r²SCAN+rVV10 gives ZrO$_2$ (polar orthorhombic Pca2₁) doped with Fe on 12.5% of the cation sublattice and charge-balanced by vacancies on 3.12% of O sites (unstressed, one Zr$_{28}$Fe$_4$O$_{62}$ SQS, uniform polarization inversion, SA-type oxygen displacement across the cation planes, Pbcm structure on the path) (remark: not checked against measurements; includes an atom's hop to another site; an electronic state is unsure) a switching barrier E$_b$ of 123.3 meV per formula unit, a relative energy of the reversed state (initial state = 0, dopants not redistributed) of 23.0 meV per formula unit and a half the switched polarization along c of 73.0 μC cm⁻². r²SCAN on r²SCAN+rVV10 geometries gives a vacuum-separated HfO$_2$ (011) slab containing 8 cation planes and constructed from the non-centrosymmetric orthorhombic structure (space group Pca2_1) (slab at -1.5% equibiaxial strain, polar axis along [001], coverage of 1 OH⁻ (positive face) and 1 H⁺ (negative face) per 36 Å²) (remark: not checked against measurements; sensitive to the arrangement of H) an electron potential energy in vacuum outside the positive polar surface minus that outside the negative one of 0.97 eV.